First-principles data

r2SCAN run on ordered W0.5Mo0.5B (Pmc2_1, #26) finished: shear modulus = 154 GPa, Young's modulus = 402 GPa
r2SCAN+rVV10 run on magnesium tin selenide Mg2SnSe4 (Cmmm, #65) finished: shear modulus = 34 GPa, Young's modulus = 83 GPa